Simulation summary

formula & symmetry & method & ΔHf [eV atom⁻¹] \\
\hline
Ca1 La7 Y4 & P-1, #2 & r²SCAN & 0.02 \\
Bi2 Cl9 Rb3 & P321, #150 & r2SCAN+rVV10 & -1.72 \\